niobium disilicide (NbSi2) in P6222, interstitial B diffusion, highest saddle on the diffusion path lying in the (001) plane, nearest neighbours of B: 2 Si, 1 Nb, host Si displaced from lattice positions by DFT (r2SCAN) -> partial charge on boron from Bader analysis -1.47 e, boron atomic volume V from Bader partitioning 11.8 Å3